crystal & symmetry & method & remark & net magnetization [μB/atom] \\
\hline
Pt2GeSi & Pmc21 & DFT (r2SCAN) & - & 0.0 \\
K2Na & P42/mnm & DFT (r2SCAN) & - & 0.0 \\
AlAsO4 & R-3, No. 148 & r²SCAN+rVV10 & - & 0.0 \\
Mg3CrV4P16O48 & P2 & r²SCAN+U & the magnetic order is undecided & 0.1 \\
Ni3Cu6Ag2Au2Al6 & Cmmm, No. 65 & DFT (r2SCAN) & - & 0.0 \\
Ba5O4F2 & P-3m1, No. 164 & r²SCAN+rVV10 & - & 0.0 \\
AgBiCuSbS4 & Pmn21 & r²SCAN+D4 & - & 0.0 \\
Hf6Os7Ga16 intermetallic & Fm-3m, No. 225 & DFT (r2SCAN) & - & 0.0 \\
rock salt SrO & Fm-3m, No. 225 & hybrid DFT (HSE06) & - & 0.0 \\
KNbSe2 (potassium niobium selenide) & Cm, No. 8 & r²SCAN+rVV10 & - & 0.0 \\
Cd5(SH)2S3BrCl & Cmc21 & HSE06+D3 & - & 0.0 \\
Li2CdSiSe4 & Pnma & DFT (r2SCAN) & - & 0.0 \\
Zn3WN4 (zinc tungsten nitride) & P6_3mc, No. 186 & hybrid DFT (HSE06) & - & 0.0 \\
YAu3Zn2 intermetallic & Pmmn, No. 59 & DFT (r2SCAN) & - & 0.0 \\
Zr2GeAsS4 & P-3m1, No. 164 & hybrid DFT (HSE06) & - & 0.0 \\
TiFe2Co2Ni intermetallic & P4/nmm, No. 129 & DFT (r2SCAN) & - & 0.1 \\
Na2W2O7 (sodium tungsten oxide) & Pmma, No. 51 & DFT (r2SCAN) & the magnetic order is undecided & 0.1 \\
Ba2Gd2W6Si6C3I & P4/mmm, No. 123 & DFT (r2SCAN) & the magnetic order is undecided & 0.7 \\
Mn6Sn2B (manganese tin boride) & Fm-3m, No. 225 & DFT (r2SCAN) & - & 0.0 \\
CsBa6HfRu4O18 & P-3m1 & r²SCAN+rVV10 & the magnetic order is undecided & 0.0 \\
ordered CaGe0.5Si0.5N2 & I-4, No. 82 & DFT (PBEsol) & - & 0.0 \\
Rb2NaInF6 (rubidium sodium indium fluoride) & Fm-3m, No. 225 & DFT (r2SCAN) & - & 0.0 \\
La25Ti intermetallic & P6_3/m, No. 176 & DFT (r2SCAN) & - & 0.0 \\
ThAu2Si2 (thorium gold silicide) & I4/mmm, No. 139 & DFT (r2SCAN) & - & 0.0 \\
(NH4)3CsSn4Cl12 & P1, No. 1 & r²SCAN+rVV10 & - & 0.0 \\
Cu2ZnIn2S5 (copper zinc indium sulfide) & Cm, No. 8 & hybrid DFT (HSE06) & - & 0.0 \\
BaCu2O4 (barium copper oxide) & Cmmm, No. 65 & r²SCAN+rVV10 & - & 0.0 \\
BaAcMgFeO5 & P4mm, No. 99 & hybrid DFT (HSE06) & - & 0.0 \\
Cs17Pr18CuS36 (cesium praseodymium copper sulfide) & Amm2, No. 38 & HSEsol & 4f moments left out & 0.0 \\
YbAl3 & P63/mmc & DFT (r2SCAN) & - & 0.0 \\
Ti2Cu2O & P-3m1 & DFT (r2SCAN) & - & 0.0 \\
CaLaNiTaO6 & P2_1, No. 4 & r²SCAN+U & - & 0.0 \\